- Ca6Au2Si9 (Fmmm), neutral Ca vacancy, Ca-rich: r²SCAN formation energy 3.46 eV
- ordered Mg0.75Zn0.25O (Pm-3m, no. 221), V_O (q = 0), O-rich: r²SCAN formation energy 6.11 eV
- ordered Ge0.5Si0.5 (R-3m, no. 166), V_Ge (q = 0), Ge-rich: r²SCAN formation energy 3.08 eV
- Rb2HgCd2Te4 (Ibam, no. 72), V_Cd (q = 0), Cd-rich: r2SCAN+rVV10 formation energy 1.64 eV
- CuAl3O6 (R-3, no. 148), V_O (q = 0), O-rich: r²SCAN formation energy 2.27 eV
- KCuSe2 (P4/mbm), neutral Cu vacancy, Cu-rich: r²SCAN formation energy 0.89 eV
- Ni31MnO32 (Pmmm, no. 47), V_Ni (q = 0), Ni-rich: r2SCAN+U formation energy 1.62 eV
- ordered In0.5Al0.5BO3 (C2, no. 5), V_O (q = 0), O-rich: r²SCAN formation energy 4.93 eV